Computed values

With r2SCAN meta-GGA, we obtain for Ta substituting for Co at the coincidence interface of Si-terminated CoSi2(111) with Ta-terminated WC-type TaN(0001) (substituting for Co 1.3 Å from the interface plane, one solute atom per 0.86 nm², matched at 7:12 surface cells, rotated by 10.9°, TaN strained by -2.2% and -2.2%) (remark: not checked against measurements; an idealized interface, with no sites tried inside the TaN) a segregation energy from its most stable form, off the lattice sites beside an empty Co site, in bulk CoSi2 (negative if bound) of -0.78 eV.